First-principles data

Sr2SeBr2F (space group Ibam) by r²SCAN+rVV10 -> μ_0M_s 0.007 T, spin polarization of the density of states at the Fermi level -53 %
YNbON2 (space group Pmc21) by r²SCAN shifted to the HSE06 gap -> n (E ∥ a, λ = 589 nm) 2.87, refractive index n_b at 589 nm 2.71, index of refraction for c-polarized light (589 nm) 2.69
ordered YIn0.5Ga1.5 (space group Fmmm) by DFT (r2SCAN) -> reflectance at 450 nm 45 %, reflectance at 550 nm 48 %, reflectance at 633 nm 49 %, reflectance at 650 nm 50 %
Cd6NiO8 (space group Fm-3m) by hybrid DFT (HSE06) -> calculated E_gap 1.73 eV
La4N2Se2S (space group C2/m) by hybrid DFT (HSE06) -> calculated E_gap 1.64 eV
ScAg7 (space group Fm-3m) by DFT (r2SCAN) -> second-order elastic constant C11 124 GPa, second-order elastic constant C12 84.9 GPa, second-order elastic constant C44 52.1 GPa
Sr2IrZn (space group Amm2) by DFT (r2SCAN) -> DOS(E_F) 0.43 per eV per atom
SrAg2P4O12 (space group P4/nbm) by DFT (r2SCAN) -> E_above_hull 0.0 meV/atom, E_coh per atom 5.10 eV per atom, calculated density 4.08 g cm⁻³